With PET-OMat-S (machine-learned potential), we obtain for InGaAsBi (space group P-4m2, #115) a formation energy of -0.07 eV atom⁻¹.